Calculated properties

We ran DFT (r2SCAN) on cubic Ru₂TaY in Fm-3m and found that its volume is 17.2 Å³/atom.